Task: estimate the MACE-MPA-0 (machine-learned potential) result for NaLiC$_2$ (space group C2/c, No. 15) (+1.5% biaxial strain in the (001) plane, other dimensions held).
Answer: ΔE vs. the undeformed cell 2.523 meV per atom and mean in-plane stress σ$_∥$ (positive = tensile) 1.794 GPa

Q: What does MACE-MPA-0 (machine-learned potential) give for Mg$_6$S$_2$Se$_3$Te (space group P3m1, No. 156)?
A: The average volume per atom is 26.9 Å^3/atom.